Simulation summary

Sr6TeSe2I6 [No. 12] was studied in rMS-RPBEl (remark: doubtful: it includes the strain energy of another functional's geometry), where its excess enthalpy over a mechanical mixture of R-3m Sr2TeI2 and R-3m Sr2SeI2 equals 4.193 meV atom⁻¹.